Calculations on a neutral vacancy on the C sublattice (V_C) (site 3 of 3) in monoclinic Ti6C5F (C2/m) (36-atom supercell, elemental reference states) with r2SCAN+rVV10 yield a formation energy of 2.08 eV.
Calculations on a neutral vacancy on the Nb sublattice (V_Nb) in trigonal Ba3MnNb2O9 (P-3m1) (30-atom supercell, elemental reference states) with r2SCAN+rVV10 yield a formation energy of 8.88 eV.
Calculations on neutral antisite Sc on the Ir sublattice (Sc_Ir) in rhombohedral Sc2Fe3Ir (R-3m) (24-atom supercell, elemental reference states) with hybrid DFT (HSE06) (remark: doubtful: it includes the strain energy of another functional's geometry) yield a formation energy of 4.52 eV.
With DFT (PBEsol), we obtain for neutral antisite Zn on the In sublattice (Zn_In) (site 1 of 2) in rhombohedral ZnIn2SnO6 (R3) (40-atom supercell, elemental reference states) a formation energy of 2.41 eV.
Calculations on a neutral vacancy on the Zr sublattice (V_Zr) (site 3 of 3) in trigonal Zr3Ta2AlC2 (P3m1) (32-atom supercell, elemental reference states) with rev-vdW-DF2 (remark: doubtful: it includes the strain energy of another functional's geometry) yield a formation energy of 4.50 eV.
Calculations on neutral antisite As on the P sublattice (As_P) in orthorhombic Al5P2AsSb2 (Imm2) (70-atom supercell, elemental reference states) with PET-OMAD-S+D3(BJ) (machine-learned potential) yield a formation energy of 0.24 eV.
With hybrid DFT (HSE06), we obtain for a neutral vacancy on the Ir sublattice (V_Ir) in L12 ScIr3 (32-atom supercell, Sc-rich conditions) (remark: doubtful: it includes the strain energy of another functional's geometry) a formation energy of 1.49 eV.
Calculations on neutral antisite Al on the Pd sublattice (Al_Pd) (site 3 of 4) in tetragonal Zr2Pd9Al (P4/mmm) (24-atom supercell, elemental reference states) with DFT (r2SCAN) yield a formation energy of 1.06 eV.
Calculations on neutral antisite Pd on the Ge sublattice (Pd_Ge) in tetragonal SrPdMnGe2 (I-4m2) (25-atom supercell, elemental reference states) with SevenNet-l3i5 (machine-learned potential) yield a formation energy of 0.40 eV.
With hybrid DFT (HSE06), we obtain for a neutral Pt vacancy in Nb2PtNi (P4/mmm) (32-atom cell, from the pure elements) (remark: doubtful: it includes the strain energy of another functional's geometry) a formation energy of 4.26 eV.
Calculations on a neutral Nb vacancy (site 1 of 2) in TiNbN2 (P2/m) (24-atom cell, from the pure elements) with OFR2 (remark: doubtful: it includes the strain energy of another functional's geometry) yield a formation energy of 1.35 eV.
With hybrid DFT (HSE06), we obtain for a neutral Ti vacancy (11-fold site) in Ti6AlAs2 (P31m) (27-atom cell, from the pure elements) (remark: doubtful: it includes the strain energy of another functional's geometry) a formation energy of 1.50 eV.
With DFT (r2SCAN), we obtain for a neutral Ca self-interstitial (Ca_i) in tetragonal SrCa3Au4 (P4/mmm) (32-atom supercell, elemental reference states) a formation energy of 2.62 eV.
With MACE-MPA-0+D3(BJ) (machine-learned potential), we obtain for neutral interstitial O (O_i) in elpasolite Cs2NaInBr6 (30-atom supercell, elemental reference states) a formation energy of 0.21 eV.
Calculations on a neutral vacancy on the Fe sublattice (V_Fe) (14-fold site) in tetragonal TiTa2Fe3 (P4/mmm) (24-atom supercell, elemental reference states) with AM05 (remark: doubtful: it includes the strain energy of another functional's geometry) yield a formation energy of 1.98 eV.
Calculations on a neutral vacancy on the Al sublattice (V_Al) (site 2 of 2) in trigonal Ti2TaRu6Al3 (P-3m1) (36-atom supercell, elemental reference states) with r2SCAN-L (remark: doubtful: it includes the strain energy of another functional's geometry) yield a formation energy of 4.73 eV.
Calculations on a neutral vacancy on the Bi sublattice (V_Bi) (5-fold site) in tetragonal CuHf2Bi3 (P-4m2) (24-atom supercell, elemental reference states) with PET-OMat-S (machine-learned potential) yield a formation energy of 2.13 eV.
Calculations on a neutral vacancy on the N sublattice (V_N) (site 1 of 3) in monoclinic Ti7CN6 (C2/m) (42-atom supercell, elemental reference states) with DFT (LDA) (remark: doubtful: it includes the strain energy of another functional's geometry) yield a formation energy of 3.47 eV.
With DFT (PBEsol), we obtain for neutral interstitial C (C_i) in tetragonal Rh2ZnIn5 (P42/m) (32-atom supercell, elemental reference states) a formation energy of 3.09 eV.
With optB86b-vdW, we obtain for neutral antisite Al on the Ni sublattice (Al_Ni) in orthorhombic Pt3Ni2CuAl6 (Cmmm) (24-atom supercell, elemental reference states) (remark: doubtful: it includes the strain energy of another functional's geometry) a formation energy of 1.55 eV.
Calculations on a neutral P vacancy in BaAg6P2 (P4/mmm) (36-atom cell, from the pure elements) with vdW-DF2 (remark: doubtful: it includes the strain energy of another functional's geometry) yield a formation energy of -0.34 eV.
Calculations on a neutral Ca vacancy in SrCaAuSi3 (Fmmm) (24-atom cell, from the pure elements) with DFT (r2SCAN) yield a formation energy of 3.47 eV.
With PET-OMat-S (machine-learned potential), we obtain for a neutral Se-on-P antisite in La3PSe2 (C2/m) (36-atom cell, from the pure elements) a formation energy of -0.46 eV.
Calculations on a neutral vacancy on the O sublattice (V_O) in tetragonal K5PdO2I (P4/mmm) (36-atom supercell, elemental reference states) with DFT (LDA) (remark: doubtful: it includes the strain energy of another functional's geometry) yield a formation energy of 4.75 eV.